Simulation summary

compound, system, functional, remark, shortest Li–X distance (X = any atom) [angstrom]
an extra Li atom in amorphous InGaZnO4, "charge +1, mean over cells' lowest sites", r2SCAN, this method missed its lab check; a learned potential made the glass, 1.89
interstitial Li in amorphous SiOCN containing 11% H, "for q = +1, averaged over cells with only the lowest-energy site of each counted", r2SCAN, this method missed its lab check; the glass is a bond-switching model, 2.01